Crystal	Space group	Method	E_onset (direct absorption, α = 1/μm) [eV]	Theoretical absorption onset relative to the band gap [eV]	E_onset (direct absorption, α = 10/μm) [eV]	Linear absorption coefficient (direct transitions, 589 nm) [per μm]	Ideal PCE at 0.5 μm absorber thickness (direct transitions only) [%]
(N₂H₆)₂(N₂H₅)₂(P₆O₁₈)	P-1	r²SCAN+rVV10 shifted to the HSE06 gap	8.02	1.03	8.97	0.00	0.0